Calculated properties

| Crystal | Symmetry | System | Method | Remark | Result |
|---|---|---|---|---|---|
| Fe on Ga's site with added H near the interface of amorphous SiO$_{2}$ on amorphous InGaZnO$_{4}$ (model 2) | - | 4.1 Å into the a-InGaZnO$_{4}$ from interface 1 | r²SCAN | one site in one model; includes a wider rearrangement of the stack; an unsure charge correction; not checked against measurements | binding energy (positive if bound) relative to a free H atom (charge +2 before and after) 4.46 eV; binding energy (positive if bound) relative to a free H atom (charge +1 before and after) 3.88 eV |
| amorphous InGaO_x (In/Ga = 3/1) | - | O atom (neighbours Ga at 1.86 Å (which has 3 O), In at 2.13 Å (5 O), In at 2.21 Å (5 O); 1.88 Å from the defect) at an O vacancy with one H 3.6 Å away (charge -1; as H on metal; the missing O was bonded to 3 In and 1 Ga; the metals nearest to the vacant site are Ga at 1.3 Å, In at 1.7 Å, In at 2.6 Å, In at 2.6 Å and In at 3.7 Å) | HSE06 ΔSCF on r²SCAN geometries | not checked against measurements; a learned potential made the glass; metals trap two of the electrons, and in HSE06 such forms are almost never as stable as charge +1; without the cell's charged background, about 0.2 eV higher per unit of positive charge | core-level O 1s binding-energy shift (relative to its element's mean in the defect-free film) -0.62 eV |
| amorphous GaZnO_x (Ga/Zn = 2/1) | - | O atom (bonded to 2 Ga and 1 Zn; 3.13 Å from the defect) at interstitial H (charge -1; as a hydroxyl; nearest metals Ga at 2.4 Å, Zn at 2.5 Å, Zn at 3.1 Å, Ga at 3.1 Å and Zn at 3.2 Å) | LAK on r²SCAN geometries | such values missed their lab check; a learned potential made the glass; it may ionize in a larger cell; metals trap two of the electrons | quadrupole coupling C_Q of ¹⁷O 3.37 MHz |
| ZnInGaO4 | R3m | Au on In's site, ordered model, charge +2, no free-carrier scattering, averaged over directions | PBEsol (partly with r²SCAN force constants) + T-matrix and Boltzmann transport | the same calculation in r2SCAN missed its lab check on dopants that give free carriers; the defect's scattering is probably a little low; the change in the bonds probably reaches beyond the atoms calculated; the real, disordered material conducts heat much less well | threshold defect concentration (lowering the lattice thermal conductivity at 300 K by 50%) 9e+20 cm⁻³ |
| the reaction AlH3(N(CH3)3)* → AlH3* + N(CH3)3* on Al/Cu-terminated θ-CuAl2(101) | - | - | rev-vdW-DF2 | this method missed its lab check; a bond is so stretched that an adsorbate may be little more than its pieces; the barrier may be far too high, as the path may not begin at the reactant's lowest pose; it probably has a faster way to split | activation barrier from the adsorbed reactant 0.65 eV |
| amorphous In-Ga-Zn-O (In:Ga:Zn = 2:1:2) | - | Ga atom (bonded to 5 O at 1.86 to 2.33 Å), no defects, quench #5 | LAK on r²SCAN geometries | such values missed their lab check; a learned potential made the glass; the sign means little, as η is near 1 | quadrupole coupling C_Q of ⁷¹Ga 15.9 MHz |
| layered hexagonal GaN alloyed with Be and Ti (4.17% and 4.17% of the cation sublattice, respectively), flat layers imposed | - | 0 GPa, Ga$_{44}$Be$_{2}$Ti$_{2}$N$_{48}$ quasirandom supercell, single configuration | LDA | not checked against measurements | lattice constant a 3.263 Å; lattice constant c 4.674 Å |
| amorphous In-Ga-Zn-O (In:Ga:Zn = 1:4:1) | - | O atom (neighbours Ga at 1.79 Å (which has 4 O), Ga at 1.88 Å (5 O), Ga at 2.21 Å (5 O); 3.57 Å from the defect) at an O vacancy (charge +2; the missing O was bonded to 1 In, 2 Ga and 1 Zn; nearest metals In at 2.4 Å, Ga at 2.5 Å, Zn at 2.7 Å, Ga at 2.8 Å and Zn at 3.2 Å) | r²SCAN | such values missed their lab check; a learned potential made the glass; includes a lasting rearrangement of the glass | quadrupole coupling C_Q of ¹⁷O -3.50 MHz; field-gradient asymmetry η 0.78 |
| uncovered (111) face of aluminum | - | C atom (in C4F4; bonded to C, and to 3 Al of the surface) of reacted hexafluorobutadiene (split into 2 × F (on Al) and C4F4 (on Al)), at a coverage of 0.91/nm² | r²SCAN ΔSCF on r²SCAN+rVV10 geometries | its lab check passed, but had no case like this; other products may be lower | core-level C 1s binding energy (from the Fermi level, calibrated to one measured line) 282.35 eV |
| a-SnO$_{2}$:H_i | - | charge -1, H bonded to an O whose Sn neighbours lie at 2.09 and 2.21 Å, next O at 1.47 Å from the H | r²SCAN | a learned potential made the glass; this method's wavenumbers just missed their lab check | harmonic O-H stretch wavenumber 2433 cm-1; O-H bond length 1.035 Å; Bader charge of H 0.63 e |
| GaF3(01-12) at its fivefold site | - | reaction Ga* + 3 F* + PEt3(g) → Ga vacancy + GaF3(PEt3)(g) at a top Ga atom (originally bonded to 5 F), 2.01 nm² cell | HSE06-D3(BJ)//r²SCAN+rVV10 | not checked against measurements | overall reaction energy per atom removed 2.30 eV |
| InAs (F-43m) with Cl on 6.25% of the As sites (1.1×10²¹ cm⁻³) | - | periodic array of neutral dopants, at the undoped r2SCAN+rVV10 lattice, site symmetry mm2, no spin-orbit coupling | HSE06 on r²SCAN geometries | not checked against measurements; the host is distorted throughout the cell | shift on doping of the lowest level into which the valence band edge splits -0.215 eV; spectral weight of the lowest level into which the valence band edge splits 51 %; shift on doping of the second-lowest level into which the valence band edge splits 0.033 eV; spectral weight of the second-lowest level into which the valence band edge splits 27 % |
| amorphous In-Ga-Zn-O (In:Ga:Zn = 2:3:1) | - | In atom (bonded to 6 O; 3.80 Å from the defect) at an O vacancy with one H 5.5 Å away (charge +1; as H on metal; the missing O was bonded to 1 In and 2 Ga; the metals nearest to the vacant site are Ga at 1.8 Å, Ga at 2.1 Å, In at 2.3 Å, Ga at 2.8 Å and Ga at 3.3 Å) | HSE06 on r²SCAN geometries | such values missed their lab check, which had only other elements; a learned potential made the glass | quadrupole coupling C_Q of ¹¹⁵In 96 MHz |
| gas-phase protolysis Ir(CH2CHCHCH2)Cp + HCOOH → Ir(CH2CHCHCH2)(HCOO) + CpH | - | - | CCSD(T)//ωB97X-D3(BJ) | the same calculation in ωB97M-V missed its lab check on transition metals' reaction enthalpies | reaction enthalpy at 298 K 126.2 kJ/mol |
| wurtzite AlN | - | complex of a Ge-for-Al substitution and a missing N atom, charge +1, spin 1/2, about Cs symmetry, nucleus: Ge with 3 N at 1.93 Å, part of the defect and with the most spin | r²SCAN on HSE06 geometries | the isotropic part lacks core polarization | isotropic ⁷³Ge hyperfine coupling a -417 MHz; axial ⁷³Ge hyperfine coupling b (A∥ = a + 2b) -9.49 MHz |
| elementary step Al(CH$_{3}$)$_{3}$* → Al(CH$_{3}$)$_{2}$* + CH$_{3}$* over Mo(321) in the presence of 3.6 preadsorbed N(CH$_{3}$)$_{2}$ species per nm² | - | supercell area of 1.11 nm² | harmonic transition-state theory on RPBE//rev-vdW-DF2 | the layer rearranges into a higher form than its reference, and a lower one may exist; may be too fast, as any rise to the separated fragments isn't counted | log10 of the reaction probability per collision from the gas (300 °C, if the layer doesn't block it) -24.3 |
| reactant complex of the gas-phase reaction MoH2Cp2 + Si(OCH3)(OSiH3)3 → MoH(OSi(OSiH3)3)Cp2 + CH4 | - | singlet; second reactant: a molecular model of a methoxy group; surface modeled: silica | r²SCAN-D4//ωB97X-D3(BJ) | not checked against measurements | enthalpy at 298 K relative to the separated reactants -25.7 kJ/mol |
| hexagonal GaN | - | complex of a Mn-for-Ga substitution and a P-for-N substitution, charge +1, spin 3/2, about Cs symmetry, nucleus: Ga with 4 N at 1.92 to 1.99 Å, 2.92 Å from the atom with the most spin | PBEsol on HSE06 geometries | - | quadrupole coupling eQVzz/h of ⁶⁹Ga 17.0 MHz; net spin on the atom (in its Voronoi cell) 0.007 electrons |
| diamond cubic Si | No. 227 | complex of a substitutional Sn atom and a substitutional Zn atom, lowest-energy configuration for each charge state | HSE | - | transition level above the valence band top at a hydrostatic volume change of -1.5% (-1/-2) 0.944 eV; transition level above the valence band top at a hydrostatic volume change of +1.5% (-1/-2) 0.943 eV; transition level above the valence band top at -1% strain under uniaxial stress along [110] in the most favourable orientation (-1/-2) 0.908 eV; transition level above the valence band top at +1% strain under uniaxial stress along [110] in the most favourable orientation (-1/-2) 0.930 eV |
| gaseous Ru(NH2)2Cl2 | - | - | ωB97M-V//ωB97X-D3(BJ) | - | ground-state spin multiplicity 1 |
| surface reaction O$_{2}$(ad) → 2 O(ad) on Rh(211) with coadsorbed CH$_{2}$CHCH$_{2}$ (2.8 nm⁻²) | - | supercell area of 1.07 nm² | harmonic transition-state theory on optB88-vdW//rev-vdW-DF2 | the same calculation in rev-vdW-DF2 missed its lab check on clean surfaces' barriers; the layer rearranges into a higher form than its reference, and a lower one may exist | log10 of the backward rate constant in s⁻¹ (300 °C, per site at unit coverages) -7.2 |
| amorphous InZnO_x (In/Zn = 1/2) | - | In atom (bonded to 5 O; to 6 O without the defect; 3.16 Å from the defect) at interstitial H (charge -1; as a hydroxyl; nearest metals Zn at 2.5 Å, Zn at 2.6 Å, Zn at 2.7 Å, Zn at 2.8 Å and Zn at 2.9 Å) | r²SCAN | not checked against measurements; a learned potential made the glass; it may ionize in a larger cell; metals trap two of the electrons, and in HSE06 such forms are almost never as stable as charge +1; includes a lasting rearrangement of the glass; without the cell's charged background, about 0.2 eV higher per unit of positive charge; with the core hole its sign may differ | initial-state In 1s binding-energy shift (relative to its element's mean in the defect-free film) 0.12 eV; initial-state In 1s binding-energy shift (relative to the same atom without the defect) 0.24 eV |
| F-decorated O vacancy near the Al$_{2}$O$_{3}$ interface on the Ga-terminated GaAs(001) surface | - | 0.1 Å into the amorphous Al2O3 from interface 1, the upper cation-terminated (001) face of GaAs against Al2O3 | HSE | one site in one model; one charge is only metastable; this method missed its lab check | transition level above valence band of GaAs (+1/0) 1.85 eV |
| rock-salt TaC | Fm-3m | Co on Ta's site | RPBE | not checked against measurements | isotropic principal value of the elastic dipole (positive if it expands the crystal) -3.9 eV |